crystal  case  method  remark  result
SiMe2Cl2 adsorbed on Ru(0001), with a full layer of H in fcc hollows  molecularly adsorbed at 0.99 per nm²  r²SCAN+rVV10  -  net Bader charge of the adsorbate -0.01 e; Δφ upon adsorption -0.63 eV
Si(nPr)Cl3 adsorbed on amorphous SiO2 with 4.1 OH per nm²  molecularly adsorbed at 0.69 per nm²  r²SCAN+rVV10  one small patch, and a learned potential made the glass; the surface is metastable, as it has a lower form  net Bader charge of the adsorbate 0.04 e; vacuum-level change caused by the adsorbate 0.29 eV
adsorbed CH3CH on Rh(211)  -  rev-vdW-DF2  -  net Bader charge of the adsorbate -0.14 e; ΔΦ (after minus before adsorption) at one adsorbate per 1.07 nm² -0.29 eV; ω_max of the adsorbate (harmonic) 2968 1/cm
SiCH2CHCH2 on the Co/Si-terminated (100) surface of CoSi  -  rev-vdW-DF2  -  net Bader charge of the adsorbate 0.07 e; ΔΦ (after minus before adsorption) at one adsorbate per 1.17 nm² -0.42 eV; ω_max of the adsorbate (harmonic) 3083 1/cm
adsorbed Mo(CO)4 on Mo(321)  -  rev-vdW-DF2  -  net Bader charge of the adsorbate -3.05 e; ΔΦ (after minus before adsorption) at one adsorbate per 1.11 nm² 0.54 eV; ω_max of the adsorbate (harmonic) 1988 1/cm
Pt(MeCp)Me3 adsorbed on amorphous HfO2 with 6.7 OH per nm²  coverage 0.84 per nm², intact  r²SCAN+rVV10  one small patch, and a learned potential made the glass  net Bader charge of the adsorbate 0.00 e; vacuum-level change caused by the adsorbate 0.05 eV
hexafluorobutadiene adsorbed on bare C54-TiSi2(001)  coverage 0.64 per nm², intact  r²SCAN+rVV10  the thin slab distorts; the surface is metastable, as it has a lower form; at best metastable, as a reacted form is lower in r2SCAN+rVV10  net Bader charge of the adsorbate -1.68 e; Δφ upon adsorption 0.15 eV
AlMeCl2 adsorbed on bare α-Al2O3(0001)  molecularly adsorbed at 0.73 per nm²  r²SCAN+rVV10  -  net Bader charge of the adsorbate 0.05 e; vacuum-level change caused by the adsorbate 0.12 eV
CO2 adsorbed on TiN(111) with a full monolayer of O at the next N lattice sites and 1/3 ML H bonded to the O  molecularly adsorbed at 1.08 per nm²  r²SCAN+rVV10  an idealized termination  net Bader charge of the adsorbate -0.01 e; Δφ upon adsorption 0.01 eV
MgCp2 adsorbed on amorphous Si3N4 with 4.3 NH2 and 4.3 NH per nm²  molecularly adsorbed at 0.86 per nm²  r²SCAN+rVV10  partly dissociated, with a bond stretched by over 18%; one small patch, and a learned potential made the glass; the surface is metastable, as it has a lower form  net Bader charge of the adsorbate 0.06 e; vacuum-level change caused by the adsorbate 1.31 eV
AlH3(N(CH3)3) adsorbed on Al/Ni-terminated NiAl(110) precovered with 1.8 (Cp) per nm²  slab area 1.64 × 10⁻¹⁴ cm² per cell  rev-vdW-DF2  -  net Bader charge of the adsorbate 0.35 e; work function shift upon adsorption -0.64 eV; ω_max of the adsorbate (harmonic) 3043 1/cm
SF4 adsorbate on the clean (111) surface of copper  molecularly adsorbed at 1.14 per nm²  r²SCAN+rVV10  -  net Bader charge of the adsorbate -0.26 e; Δφ upon adsorption 0.03 eV